With r2SCAN, we obtain for an In atom (bonded to 5 O and 1 H; to 5 O without the defect; 2.12 Å from the defect) at an O vacancy holding one H (charge +1; as H on metal; the missing O was bonded to 3 In and 1 Zn; nearest metals In at 2.3 Å, In at 2.4 Å, In at 2.4 Å, Zn at 2.7 Å and In at 2.9 Å) in amorphous indium-zinc oxide (2:1 In:Zn) (remark: such values missed their lab check, which had only other elements; a learned potential made the glass; the structure isn't a minimum in HSE06; includes a lasting rearrangement of the glass) a ¹¹⁵In quadrupolar coupling constant C_Q of -176 MHz and an asymmetry parameter of the nuclear quadrupole interaction of 0.09.